First-principles data

vdW-DF3-opt2 gives In3NbMoS4 (P3m1) a formation enthalpy of -0.71 eV/atom. r2SCAN+rVV10 predicts that FI$_{3}$Sn (#160) has a formation enthalpy of -0.95 eV/atom. DFT-r2SCAN predicts that Pd2As (P-62m) has a formation enthalpy of -0.36 eV/atom. DFT-r2SCAN gives GeNa$_{5}$O$_{12}$P$_{3}$ (#155) a formation enthalpy of -2.33 eV/atom.